Computed values

At the DFT (r2SCAN) level, CaY3Ag2 (Pmc21, no. 26) shows a V_zz at the Ca nucleus of -0.26 ×10²¹ V/m², a η_Q(Ca) of 0.91, an abs(C_Q) for Ca of 0.261 MHz and a position of the highest-frequency peak in the calcium NQR spectrum of 0.051 MHz.
According to r²SCAN+U, Sr2Pb2GdCu3O8 (P4/mmm, no. 123) has an average volume of strontium atoms by Bader partitioning of 16.4 Å3, an average volume of lead atoms by Bader partitioning of 22.3 Å3, an average volume of gadolinium atoms by Bader partitioning of 13.5 Å3, an average volume of copper atoms by Bader partitioning of 11.5 Å3 and an average volume of oxygen atoms by Bader partitioning of 13.2 Å3.
According to DFT (r2SCAN), YAg3Ti4O12 (Im-3, no. 204) has a V_zz at the Ag nucleus of 3.88 ×10²¹ V/m², a η_Q(Ag) of 0.75, a V_zz at the Y nucleus of 0.00 ×10²¹ V/m², a V_zz at the Ti nucleus of -2.46 ×10²¹ V/m², a η_Q(Ti) of 0.00 and an abs(C_Q) for Ti of 14.7 MHz.
At the hybrid DFT (HSE06) level, HgMoCl6 (P-1, no. 2) shows a maximum magnitude of the atomic-sphere moment μ(Mo) of 1.36 Bohr magnetons.
According to DFT (r2SCAN), CaNi2Ge (P63/mmc, no. 194) has a V_zz at the Ca nucleus of -3.66 ×10²¹ V/m², a η_Q(Ca) of 0.00, an abs(C_Q) for Ca of 3.61 MHz, a position of the highest-frequency peak in the calcium NQR spectrum of 0.773 MHz, a V_zz at the Ni nucleus of 3.31 ×10²¹ V/m² and a η_Q(Ni) of 0.00.
According to r²SCAN+U+rVV10 shifted to the HSE06 gap, TlTiSn2Cl8 (P-1) has a calculated absorption threshold measured from the band-gap energy of 0.81 eV, a direct-transition absorption onset at α = 10 × 10⁴ cm⁻¹ of 4.34 eV, a 589 nm absorption coefficient due to k-conserving transitions of 0.00 per μm and a η_max of an ideal 0.5 μm thick solar cell (direct transitions only) of 3.0 %.
According to DFT (r2SCAN), Hf2AuGa2 (P4/mbm, no. 127) has a formation enthalpy of -0.58 eV/atom.
At the r²SCAN+U+rVV10 level, Fe7Sb10O18Cl8 (P-1, no. 2) shows an in-plane electron mass of 1.4 m_e, an electron effective mass m_n* (density of states) of 1.5 m_e, a N_C (300 K) of 4.8e+19 cm^-3, a splitting between the lowest CB and the next like-spin CB of 0.61 eV, an energy of the opposite-spin conduction band minimum above the CBM of 0.08 eV and a density-of-states mass m_d* for holes of 9.5 m_e.
At the DFT (r2SCAN) level, TaRhIr (P63/mmc, no. 194) shows a Ta 5d orbital occupancy per atom of 3.8, a Ta 5d-band center vs. E_F (occupied states) of -3.62 eV, a Rh 4d orbital occupancy per atom of 8.2, a Rh 4d-band center vs. E_F (occupied states) of -3.51 eV, an Ir 5d orbital occupancy per atom of 7.9 and an Ir 5d-band center vs. E_F (occupied states) of -3.50 eV.
At the r²SCAN+rVV10 level, BaIr (P63/mmc, no. 194) shows a DOS(E_F) (with SOC) of 0.61 per eV per atom.
According to DFT (r2SCAN), Ag3Zn2Ga3 (P-1, no. 2) has a nearest-neighbour bond length d(Ag–Zn) of 2.69 angstrom, a nearest-neighbour bond length d(Zn–Ga) of 2.69 angstrom and a nearest-neighbour bond length d(Ag–Ga) of 2.71 angstrom.
At the r²SCAN shifted to the HSE06 gap level, lead titanate (R-3, no. 148) shows a direct-transition absorption onset at α = 1 × 10⁴ cm⁻¹ of 3.82 eV, a calculated absorption threshold measured from the band-gap energy of 0.67 eV, a direct-transition absorption onset at α = 10 × 10⁴ cm⁻¹ of 4.44 eV, a 589 nm absorption coefficient due to k-conserving transitions of 0.00 per μm and a η_max of an ideal 0.5 μm thick solar cell (direct transitions only) of 0.2 %.
At the r²SCAN+rVV10 level, Ag6PtCl12 (R-3, no. 148) shows an Ag-4d N(E_F) per eV per Ag atom of 0.58, a Pt-5d N(E_F) per eV per Pt atom of 0.12 and a Cl-3p N(E_F) per eV per Cl atom of 0.39.
According to DFT (r2SCAN), MnScN2 (C2/m, no. 12) has a Mn 3d orbital occupancy per atom of 5.1, a band center ε_3d − E_VBM of occupied Mn states of -3.36 eV, a Sc 3d orbital occupancy per atom of 1.4, a band center ε_3d − E_VBM of occupied Sc states of -3.82 eV, a N 2p orbital occupancy per atom of 4.3 and a band center ε_2p − E_VBM of occupied N states of -3.81 eV.
According to r²SCAN+U, LaCoB3O7 (Cmme, no. 67) has a pressure derivative of the band gap of -8.6 meV/GPa, a calculated band gap volume deformation potential of 1.75 eV, a calculated rate of change of the minimum vertical gap with the natural logarithm of volume of 1.75 eV, a volume dependence of the magnetic moment, ∂ln m/∂ln V of 0.02 and a bulk modulus under hydrostatic loading of 203 GPa.
At the DFT (r2SCAN) level, Zr6FeSn2 (P-62m) shows a formation enthalpy of -0.38 eV/atom.
At the r²SCAN+rVV10 level, C8H10N4NiO6 (P21/c, no. 14) shows a m_e* of 39.00 m_e.
According to DFT (r2SCAN), La4PdSn3 (Pmm2) has a net magnetization of 0.01 Bohr magnetons per atom.
At the r²SCAN+rVV10 level, C8H8CdN4S2 (C2/c, no. 15) shows a calculated minimum direct band gap of 3.62 eV.
At the DFT (r2SCAN) level, Y2In2Al (C2/m) shows a (ρλ)_max (worst transport axis) of 30.1 ×10⁻¹⁶ Ω m².
According to DFT (r2SCAN), Ho3CuGeS7 (P63, no. 173) has a valence-band separation E_v1 − E_v2 of 0.00 eV.
At the DFT (r2SCAN) level, K2U3O8(IO3)4 (P-1, no. 2) shows an elastic tensor component C44 of 19.6 GPa, an elastic tensor component C55 of 20.6 GPa, an elastic tensor component C66 of 16.6 GPa, an elastic tensor component C14 of -5.7 GPa, an elastic tensor component C15 of -6.5 GPa and an elastic tensor component C16 of 5.1 GPa.
At the DFT (r2SCAN) level, Ca3Ag2Ga7 (R-3m, no. 166) shows an average volume of calcium atoms by Bader partitioning of 14.5 Å3, an average volume of silver atoms by Bader partitioning of 21.3 Å3 and an average volume of gallium atoms by Bader partitioning of 21.4 Å3.
According to DFT (r2SCAN), Rb2AuF6 (C2/m, no. 12) has an electron effective mass m_n* (density of states) of 7.4 m_e, a N_C (300 K) of 5.1e+20 cm^-3, a splitting between the lowest CB and the next like-spin CB of 0.06 eV, a density-of-states mass m_d* for holes of 20 m_e, a N_v at 300 K of 2.3e+21 cm^-3 and a separation of the two highest valence bands in the VBM spin channel of 1.31 eV.